{"formula": "beta-Si₃N₄", "sg": "P6₃/m", "case": "B–Si defect pair (B(Si)–Si(N)), N site, CN = 3 (Si), d_avg = 1.73 Å, M = 0 μB (q = +2), 1 μB (q = +1)", "xc": "DD-r²SCAN + one-dimensional multiphonon theory with HSE06 coupling", "remark": "depends on where the coupling is taken; such values missed their lab check badly, and real capture can be far faster", "direct multiphonon hole capture cross-section at 300 K, charge state +1 [cm²]": 7.3e-21}
{"formula": "cubic CdTe", "case": "interstitial Cu, growth conditions chosen to minimise the dopant's formation energy, Cu chemical potential 0 eV referenced to the element", "xc": "r²SCAN+rVV10 with HSE06 band edges", "remark": "a lower state may be missing; not checked against measurements", "defect formation energy ΔHD,q (q = +1, EF = EV) [eV]": 0.20, "formation energy (EF = Eg/2) [eV]": 0.98}
{"formula": "amorphous In-Ga-Zn-O (In:Ga:Zn = 1:1:2)", "case": "O atom (neighbours Zn at 1.89 Å (which has 4 O), Zn at 1.91 Å (4 O), In at 2.13 Å (6 O)), melt-quench model no. 8, without defects", "xc": "LAK ΔSCF on r²SCAN geometries", "remark": "not checked against measurements; a learned potential made the glass", "ΔEB(O 1s) with respect to the pristine-film O average [eV]": -0.57}
{"formula": "second transition state in the aqueous cleavage of the Y-O bond of Y(OH)2(H2O)-OSi(OH)3 (a cluster model of a silicate of Y) by HF2⁻", "case": "3 further explicit waters, etchant at 1 mol/L, a path on which the metal first binds the new group; at this point: Y-F forms", "xc": "B3LYP-D4/C-PCM", "abs(ν_imag) [1/cm]": 73}
{"formula": "amorphous In-Ga-Zn oxide (In:Ga:Zn = 4:1:1)", "case": "O atom (bonded to 2 In, 1 Ga and 1 Zn; 2.91 Å from the defect) at interstitial H (charge -1; as a hydroxyl; nearest metals In at 2.6 Å, In at 2.7 Å, In at 2.7 Å, In at 2.7 Å and In at 2.7 Å)", "xc": "HSE06 on r²SCAN geometries", "remark": "such values missed their lab check; a learned potential made the glass; the structure isn't a minimum in HSE06; it may ionize in a larger cell; metals trap two of the electrons, and in HSE06 such forms are almost never as stable as charge +1", "¹⁷O C_Q [MHz]": -2.70}
{"formula": "restructured fluorinated hexagonal La₂O₃(0001) bearing F, with 5.0 O per nm² each replaced by 2 F", "case": "removal of one surface atom as LaF3(g), cell area 1.20 nm²", "xc": "HSE06//r²SCAN+rVV10", "remark": "not checked against measurements; an upper bound", "lowest removal energy found among the sites, with any ligands supplied by the surface [eV]": 4.24}
{"formula": "interstitial hydrogen near the interface between amorphous HfO₂ and monolayer WSe₂", "case": "on the a-HfO₂ side, 5.3 Å from interface 1, bonds: 1 O at charge +1, 3 Hf at charge -1", "xc": "HSE06+D3(BJ)", "remark": "one site in one model; its depth differs with its charge; this method missed its lab check", "+1/-1 transition energy above the valence-band top of single-layer WSe₂ [eV]": 1.51, "(+1/-1) charge transition level relative to the monolayer WSe₂ CBM, measured downward [eV]": 0.24, "thermodynamic charge-state transition energy (+1/-1) measured from the valence band top of amorphous HfO₂ [eV]": 3.85, "EC − Et (+1/-1, a-HfO₂) [eV]": 1.70}
{"formula": "h-BN", "case": "B–Be defect pair (B(N)–Be(B)), at the measured lattice, charge +3, atom: Be with 3 N at 1.73 to 1.78 Å and 1 B at 2.00 Å, part of the defect", "xc": "HSE06 ΔSCF on r²SCAN geometries", "remark": "such values missed their lab check, which had only other elements", "ΔEB(Be 1s) relative to Be_B (q = -1) [eV]": 8.17}
{"formula": "pristine Ru(0001)", "case": "ordered monolayer of the alcohol C10H5F17O (R-OH → RO* + ½ H2, R = 1H,1H,2H,2H-perfluorodecyl), surface density 2.65 molecules per nm², 1 in each cell", "xc": "optB88-vdW on rev-vdW-DF2 geometries", "remark": "not checked against measurements", "ΔE_rxn per molecule (vs uncoated surface + gas, negative if favourable) [eV]": -1.97}
{"formula": "Cu on a Si site at the Si-terminated CoSi₂(111)/N-terminated wurtzite AlN(0001̄) coincidence interface", "case": "preferred site, area per solute 1.10 nm², surface cell ratio 9:13, relative rotation 13.9°, residual AlN strain 0.7% / 0.7%", "xc": "r²SCAN", "remark": "an idealized interface, with no sites tried inside the AlN", "shortest Cu–Si interatomic distance involving the solute [Å]": 2.32, "shortest Cu–N interatomic distance involving the solute [Å]": 2.35, "shortest Cu–Co interatomic distance involving the solute [Å]": 2.51, "shortest Cu–Al interatomic distance involving the solute [Å]": 2.76, "q_Bader of the Cu solute [e]": 0.10, "Hirshfeld magnetic moment on the Cu solute atom [μB]": 0.00}
{"formula": "a-InGaZnO₄ at a low density of 4.75 g/cm³", "case": "O vacancy holding one H (charge 0; as H on metal; the missing O was bonded to 1 Ga and 2 Zn; nearest metals Ga at 1.7 Å, Zn at 2.8 Å, Zn at 2.8 Å, In at 3.0 Å and In at 3.6 Å)", "xc": "HSE", "remark": "not checked against measurements; a learned potential made the glass", "energy measured from the midpoint of the two neighbouring charge states' energies (never thermodynamically stable if positive) [eV]": 1.08}
{"formula": "MoSSe bilayer sliding from AbA BcB to AbA CaC stacking, lower layer Se-Mo-S and upper layer S-Mo-Se from the bottom", "case": "under 2 GPa of vertical compressive stress, atomic planes lettered upward, capitals mark anions", "xc": "rev-vdW-DF2", "remark": "not checked against measurements", "a (fixed at the monolayer value) [Å]": 3.228, "change in the vacuum-to-vacuum electric potential difference, top minus bottom [mV]": 210.5, "switchable out-of-plane polarization P_2D (half the absolute change in dipole per area) [pC/m]": 0.932, "C11 component of the monolayer's 2D stiffness tensor [N/m]": 126.2, "C12 component of the monolayer's 2D stiffness tensor [N/m]": 28.2}
{"formula": "4H-SiC", "sg": "P6₃mc", "case": "C–vacancy defect pair (C(Si)–V(Si)), lowest-energy structure taken separately for each charge", "xc": "HSE", "remark": "the spin is unsure; not checked against measurements", "ΔE^f (q = -2, EF = Ev, hydrostatic, ΔV/V0 = -1.5%) [meV]": -145, "ΔE^f (q = -2, EF = Ev, hydrostatic, ΔV/V0 = +1.5%) [meV]": 125, "formation enthalpy change of the defect in charge state -2 with -2% equibiaxial strain in the (001) plane, Fermi energy at the valence-band edge [meV]": -712, "formation enthalpy change of the defect in charge state -2 with +2% equibiaxial strain in the (001) plane, Fermi energy at the valence-band edge [meV]": 104, "change in defect formation energy at -1% strain under uniaxial stress along [100] for charge state -2, most favorable orientation, Fermi level at the VBM [meV]": -242, "change in defect formation energy at +1% strain under uniaxial stress along [100] for charge state -2, most favorable orientation, Fermi level at the VBM [meV]": -7}
{"formula": "Ta", "sg": "Im3̄m", "case": "freestanding NW (wire axis ∥ [111], D = 1.97 nm), periodic cell containing 48 atoms", "xc": "r²SCAN", "remark": "not checked against measurements", "energy ΔE above the bulk crystalline phase (T = 0 K) [eV/atom]": 0.615, "surface excess energy based on nominal area at 0 K [J m⁻²]": 2.67}
{"formula": "near-interface Ga vacancy, Si₃N₄ on the polar faces of Al₀.₂₅Ga₀.₇₅N", "case": "5.8 Å deep in Al₀.₂₅Ga₀.₇₅N, measured from interface 1 (metal-polar (0001) face of Al₀.₂₅Ga₀.₇₅N against Si₃N₄), 4 N neighbours", "xc": "TASK", "remark": "one site in one model; a broken-symmetry spin state; the same calculation in HSE06 missed its lab check", "effective electron correlation energy, U_eff, of the defect in charge state 0 [eV]": 0.76}
{"formula": "interstitial C near the SiO₂/4H-SiC interfaces on both polar faces (model 3)", "case": "5.0 Å deep in a-SiO₂ on C-face 4H-SiC (0001̄), interface 2, bonded to 1 O and 1 Si in charge state +2, to 1 O and 2 Si in charge state -2", "xc": "HSE", "remark": "one site in one model; one charge is only metastable; includes a wider rearrangement of the stack; the defect moves or rebonds away from this site; this method missed its lab check", "thermodynamic transition level ε(-1/-2) relative to the 4H-SiC valence band maximum [eV]": 4.53, "-1/-2 ionization level below the CBM of 4H-SiC [eV]": -1.40, "thermodynamic charge-state transition energy (-1/-2) measured from the valence band top of amorphous SiO₂ [eV]": 7.03, "EC − Et (-1/-2, a-SiO₂) [eV]": 0.44}